Task: estimate the r2SCAN+rVV10 result for vacancy-compensated Ho-doped ZrO2 (monoclinic, P21/c) with 6.25% Ho on cation sites and 1.56% vacancies on O sites (cell and ions relaxed to zero stress, single Zr30Ho2O63 SQS cell).
Answer: average transverse effective charge Z*T of Ho 3.91 e, average transverse effective charge Z*T of Zr 5.27 e and average transverse effective charge Z*T of O -2.63 e